Within r2SCAN, Ni8Ru (I4/mmm) is found to have a mean Bader basin volume (Ni) of 10.6 Å³ and a mean Bader basin volume (Ru) of 13.8 Å³.
Within r2SCAN, Na6U2Mo4O21 (P-1) is found to have a mean Bader basin volume (Na) of 8.8 Å³, a mean Bader basin volume (U) of 14.2 Å³, a mean Bader basin volume (Mo) of 10.3 Å³ and a mean Bader basin volume (O) of 16.4 Å³.
Mg3GaAs3 (Pnma) was studied in r2SCAN, where its mean Bader basin volume (Mg) equals 6.6 Å³, its mean Bader basin volume (Ga) equals 15.6 Å³ and its mean Bader basin volume (As) equals 35.2 Å³.
Sc6Co5Rh (Cmmm) was studied in r2SCAN, where its mean Bader basin volume (Sc) equals 10.6 Å³, its mean Bader basin volume (Co) equals 20.1 Å³ and its mean Bader basin volume (Rh) equals 24.2 Å³.
Within r²SCAN+rVV10, α-P4S4 is found to have a mean Bader basin volume (P) of 20.1 Å³ and a mean Bader basin volume (S) of 26.2 Å³.
NaTcRhP2 (I-4m2) was studied in r2SCAN, where its mean Bader basin volume (Na) equals 8.2 Å³, its mean Bader basin volume (Tc) equals 17.1 Å³, its mean Bader basin volume (Rh) equals 17.9 Å³ and its mean Bader basin volume (P) equals 17.6 Å³.
Within r2SCAN, Pt9SnSb2 (P2/m) is found to have a mean Bader basin volume (Pt) of 17.3 Å³, a mean Bader basin volume (Sn) of 13.4 Å³ and a mean Bader basin volume (Sb) of 15.7 Å³.
Within r2SCAN, BaNb(BO3)2 (R-3) is found to have a mean Bader basin volume (Ba) of 24.6 Å³, a mean Bader basin volume (Nb) of 10.3 Å³, a mean Bader basin volume (B) of 1.7 Å³ and a mean Bader basin volume (O) of 14.9 Å³.
RbTe3O6F (R-3) was studied in r2SCAN, where its mean Bader basin volume (Rb) equals 25.9 Å³, its mean Bader basin volume (Te) equals 18.4 Å³, its mean Bader basin volume (O) equals 16.0 Å³ and its mean Bader basin volume (F) equals 13.8 Å³.
Sc6CuAl3 (P21/m) was studied in r2SCAN, where its mean Bader basin volume (Sc) equals 13.6 Å³, its mean Bader basin volume (Cu) equals 28.6 Å³ and its mean Bader basin volume (Al) equals 29.8 Å³.
CaYAgTe3 (C2/m) was studied in r²SCAN+rVV10, where its mean Bader basin volume (Ag) equals 23.2 Å³, its mean Bader basin volume (Ca) equals 15.4 Å³, its mean Bader basin volume (Y) equals 16.3 Å³ and its mean Bader basin volume (Te) equals 41.6 Å³.
LaHTe (P-6m2) was studied in r2SCAN, where its mean Bader basin volume (La) equals 21.6 Å³, its mean Bader basin volume (H) equals 9.4 Å³ and its mean Bader basin volume (Te) equals 38.3 Å³.